Compound; Case; Functional; Remark; Stable charge with the Fermi level at the VBM of Si [e]; Stable charge with the Fermi level at the CBM of Si [e]
O vacancy with extra F near the Si(001)/SiO₂ interface, model 3; d_int = 5.6 Å (in a-SiO₂, from interface #1); HSE06 hybrid DFT; "one site in one model; shallow levels aren't counted"; 1; 0.00
Si vacancy defect near the (001) Si/HfSiO₄ interface; in Si, d = 4.6 Å from interface 1 (top Si(001) face/HfSiO₄), site CN = 4 (Si); HISS; "one site in one model; shallow levels aren't counted; a nearby site is lower; a lower state of another sort isn't counted"; 1; -2